wurtzite InP (space group P63mc)
functional: GGA-PBE
elastic stiffness c33: 121.7 GPa
elastic stiffness c44: 26.22 GPa

In2GaAlSb4 (space group P-42m)
functional: AM05
softest optical mode frequency at q = 0 (negative if unstable): 41.71 1/cm

Mn3SSe2 (space group C2/m, #12)
functional: GGA-PBEsol
min. S–1NN distance: 2.494 Å
longest center-to-vertex distance in the S coordination polyhedron: 2.605 Å

CoPd3Si4 (space group Pm, #6)
functional: MACE-MPA-0 (machine-learned potential)
average volume per atom: 13.9 Å³ per atom

TaNbO5 (space group Pmn21, #31)
functional: HSE06@PBE
theoretical E_g: 3.93 eV

TiSiO4 (space group P2, #3), under uniaxial strain of +0.8% in the [010] direction
functional: rigid-ion Morse (force field)
average volume per atom: 15.7 Å³ per atom

HgZrO2Se (space group P4/mmm, #123)
functional: GGA-PBEsol
average DOS within approximately ±0.2 eV of the Fermi level: 0.303 states/eV per atom

Zn5Ge3O8 (space group Cm, #8)
functional: vdW-DF-C09
remark: doubtful: it includes the strain energy of another functional's geometry
ΔE_f: -1.23 eV atom⁻¹